Relaxed structures from a DFT study of one impact of a neutral 25 eV O atom on a rearranged form of amorphous Si3N4 with NH2 and NH; incident along the normal, on a line that passes 1.12 Å from N 4.2 Å below the top and 0.41 Å from Si 5.2 Å below the top

They can include metastable forms, forms that only their symmetry keeps from distorting, and reference structures, such as a clean host or a free molecule. Many lattices were held, and may come from another functional. Learned potentials proposed many of the starting structures, and made any amorphous part.

A slab after an impact (56 H, 92 N, 1 O and 62 Si atoms), relaxed in r2SCAN with the first 54 atoms held:
211
Lattice="-10.1355 10.8538 0 -11.3213 -10.8538 0 0 0 24.2" pbc="T T F"
H -9.133 -6.306 2
H -8.54 4.547 2
H -11.556 -6.593 2.169
H -15.703 2.331 2.18
H -4.975 2.331 2.18
H -10.963 4.261 2.169
H -18.052 -3.519 2.398
H -7.324 -3.519 2.398
H -15.069 -2.802 2.417
H -4.34 -2.802 2.417
H -17.973 2.948 2.589
H -7.245 2.948 2.589
H -15.792 -0.397 2.727
H -5.063 -0.397 2.727
H -16.229 4.859 2.786
H -5.5 4.859 2.786
Si -10.314 -6.276 2.898
Si -9.721 4.578 2.898
H -9.366 -2.286 3.009
H -8.773 8.568 3.009
H -11.715 -9.051 3.179
H -11.122 1.802 3.179
N -7.587 -3.935 3.282
N -6.995 6.919 3.282
N -13.239 -4.598 3.483
H -19.083 -0.472 3.474
H -8.355 -0.472 3.474
Si -16.265 1.868 3.478
Si -5.536 1.868 3.478
N -17.746 2.662 3.536
N -7.018 2.662 3.536
N -12.646 6.255 3.483
H -10.863 -1.938 3.608
N -15.983 0.144 3.553
N -5.254 0.144 3.553
H -12.725 0.884 3.606
H -1.996 0.884 3.606
H -10.27 8.916 3.608
N -10.362 -4.662 3.706
Si -14.621 -3.364 3.714
Si -3.893 -3.364 3.714
N -9.769 6.191 3.706
N -13.318 0.096 3.828
N -2.59 0.096 3.828
Si -6.53 -5.104 3.882
Si -9.091 -3.468 3.867
Si -5.938 5.75 3.882
Si -8.498 7.385 3.867
N -11.715 -2.3 4.019
N -11.122 8.554 4.019
N -10.128 -7.307 4.276
N -9.535 3.546 4.276
N -18.792 -0.411 4.433
N -8.064 -0.411 4.433
Si -11.834 -4.013 4.274
Si -11.23 6.861 4.267
Si -11.492 -8.423 4.536
N -5.148 -4.251 4.546
N -15.899 -4.227 4.543
Si -10.86 2.405 4.536
Si -14.769 0.47 4.659
Si -4.036 0.499 4.665
N -12.93 -7.541 4.814
Si -8.455 -7.425 4.778
Si -13.319 -5.905 4.834
N -14.246 -2.106 4.807
N -3.504 -2.122 4.803
Si -12.758 -1.193 4.813
Si -2.032 -1.182 4.818
N -15.075 2.166 4.796
N -4.421 2.175 4.818
N -12.343 3.327 4.81
Si -7.859 3.415 4.772
Si -12.733 5.039 4.834
N -7.457 -5.993 5.085
N -6.849 4.834 5.092
N -10.848 -9.772 5.594
N -8.927 -3.022 5.556
Si -18.555 -1.596 5.634
Si -7.827 -1.61 5.631
Si -19.268 0.784 5.62
Si -8.534 0.764 5.615
N -10.25 1.096 5.601
N -8.323 7.809 5.566
N -12.273 -4.847 5.737
Si -13.873 3.017 5.702
N -11.653 6.018 5.737
N -14.724 -6.063 5.893
N -14.109 4.735 5.896
N -17.027 -2.179 6.027
N -6.293 -2.175 6.025
N -18.434 2.25 6.006
N -7.707 2.253 6.012
Si -3.562 3.083 6.043
Si -15.365 -1.818 6.083
Si -4.625 -1.827 6.078
Si -15.541 -4.588 6.226
Si -14.957 6.226 6.233
N -15.038 -0.123 6.296
N -4.294 -0.132 6.297
N -1.701 -0.481 6.42
N -12.442 -0.448 6.413
Si -7.344 -5.79 6.801
N -18.759 -0.341 6.822
N -8.033 -0.34 6.821
Si -6.763 5.122 6.762
Si -10.929 0.14 6.977
Si -0.187 0.142 6.963
Si -9.331 -3.841 7.1
N -14.94 -3.16 7.133
N -4.184 -3.185 7.11
N -13.332 2.121 7.115
N -2.565 2.09 7.122
Si -8.723 7.033 7.13
N -16.966 -4.587 7.245
N -6.238 -4.588 7.244
N -8.952 -5.549 7.324
Si -13.703 0.384 7.267
Si -2.951 0.372 7.268
Si -12.059 -5.153 7.386
O -4.744 3.135 7.435
N -8.324 5.283 7.387
Si -11.469 5.712 7.396
N -16.782 3.713 7.535
Si -17.305 -2.901 7.625
Si -6.593 -2.922 7.613
H -16.174 1.017 7.612
Si -17.867 2.44 7.636
Si -7.235 2.372 7.649
N -6.054 3.711 7.649
N -11.514 -6.778 7.737
H -5.428 1.089 7.748
N -10.936 4.075 7.721
N -10.918 -3.914 7.764
N -10.379 -1.269 7.764
N -10.306 6.92 7.793
N -9.77 9.573 7.757
Si -12.543 -8.172 8.132
N -8.254 -2.898 8.135
Si -11.969 2.686 8.142
N -7.644 7.952 8.16
N -11.508 -9.569 8.299
Si -17.871 -0.199 8.306
Si -7.154 -0.233 8.315
N -16.924 1.187 8.299
N -6.259 1.185 8.341
N -10.925 1.298 8.3
Si -9.901 -6.617 8.388
H -16.213 3.907 8.353
Si -9.344 4.241 8.411
N -13.406 -4.939 8.468
N -12.815 5.908 8.465
N -9.118 -8.152 8.63
Si -14.102 -3.407 8.626
Si -11.293 -2.469 8.577
H -5.97 4.069 8.61
Si -13.514 7.444 8.618
Si -10.685 8.392 8.59
N -16.911 -1.58 8.681
N -6.188 -1.602 8.68
N -8.559 2.709 8.657
N -12.884 -2.229 8.813
H -15.949 -1.292 8.82
H -5.226 -1.31 8.819
N -12.281 8.602 8.826
Si -19.878 -1.574 8.947
Si -9.166 -1.599 8.943
N -14.083 0.08 8.942
N -3.349 0.055 8.941
H -13.643 -5.779 9.012
H -13.056 5.073 9.011
Si -10.066 -9.47 9.325
H -14.693 0.81 9.313
H -3.875 0.832 9.342
Si -9.497 1.353 9.348
N -19.188 -0.068 9.42
N -8.48 -0.087 9.42
N -13.287 -7.656 9.613
N -12.714 3.188 9.62
Si -13.771 -1.305 9.939
Si -3.037 -1.318 9.944
N -10.114 -6.051 10.02
N -10.298 -2.299 10.008
H -13.353 2.521 10.046
H -2.625 2.545 10.029
N -9.577 4.798 10.036
N -9.688 8.573 10.013
H -10.674 -5.208 10.12
N -14.818 -2.716 10.059
N -4.091 -2.728 10.056
H -10.124 5.649 10.139
H -12.622 -7.369 10.33
H -12.058 3.508 10.331
H -5.052 -2.76 10.369
H -15.778 -2.748 10.379
H -9.258 -5.944 10.562
H -10.072 -3.068 10.628
H -8.748 4.861 10.621
H -9.464 7.826 10.66
N -10.54 -9.123 10.939
N -9.955 1.698 10.956
H -10.51 -8.134 11.186
H -9.993 2.672 11.24
N -13.312 -0.718 11.456
N -2.581 -0.732 11.463
H -1.901 0.022 11.5
H -12.649 0.051 11.485
H -20.176 1.185 11.634
H -9.539 1.116 11.674
H -13.149 -1.369 12.216
H -2.451 -1.381 12.23
